Simulation summary

At the hybrid DFT (HSE06) level, O8SiZr3 [No. 121] shows a computed least direct gap of 5.91 eV, a computed band gap with spin-orbit coupling of 5.70 eV, a density of 5.59 g/cm³ and an energy above competing phases of 55 meV/atom.
At the Boltzmann equation in r²SCAN level, chalcopyrite AlCuSe2 [No. 122] (temperature: 300) shows a mean lattice thermal conductivity at 300 K by the Boltzmann equation in r2SCAN of 5.74 W/(m K), a lattice thermal conductivity in r2SCAN at 300 K in the worst direction of 5.55 W/(m K), a ratio of the best direction's lattice thermal conductivity to the worst's at 300 K by the Boltzmann equation in r2SCAN of 1.10, a mean width of the phonons, as a share of their frequency, at 300 K by the Boltzmann equation in r2SCAN of 1.75 % and a share of the lattice thermal conductivity that is tunnelling between modes at 300 K by the Boltzmann equation in r2SCAN of 1.95 %.
According to DFT (r2SCAN), Al9CaFe3 [No. 12] has an energy of formation of -0.3 eV per atom.
According to r²SCAN+rVV10, GeSc2Te4 [No. 10] has a bulk modulus of 45 GPa.